DFT (r2SCAN) gives oxygen vacancy near the SiO2/Si(110) interface (5.0 Å into the amorphous SiO2 from interface 1, total charge 0, reaction: Si-Si + H2 → Si-H + H-Si) (remark: one path at one site in one model; not checked against measurements) a forward activation energy of 2.03 eV, a reverse energy barrier of 2.57 eV and an energy change of the reaction (products minus reactants) of -0.54 eV. LC-ωPBE gives a near-interface Si dangling bond with three O back-bonds at SiO2/Si-strained Si0.5Ge0.5(001) (3.6 Å into the amorphous SiO2 from interface 2, total charge 0, reaction: Si• + H2S → Si-SH + H) (remark: one path at one site in one model; not checked against measurements) a forward activation energy of 0.28 eV, a reverse energy barrier of 0.21 eV and an energy change of the reaction (products minus reactants) of 0.07 eV.